With r2SCAN meta-GGA, we obtain for an O atom (bonded to 3 In and 1 Zn; 2.63 Å from the defect) at interstitial H (charge -1; as H on metal; nearest metals In at 1.9 Å, In at 1.9 Å, Zn at 2.9 Å, Ga at 3.1 Å and Zn at 3.7 Å) in amorphous phase of InGaZnO4 (270 K/ps quench) (remark: not checked against measurements; a learned potential made the glass; usually not the lowest form at this charge; without the cell's charged background, about 0.2 eV higher per unit of positive charge; with the core hole its sign may differ) an O 1s BE shift (initial state only) vs. mean O BE of the defect-free film of 0.11 eV and a change in the atom's initial-state O 1s binding energy on introducing the defect of -0.32 eV.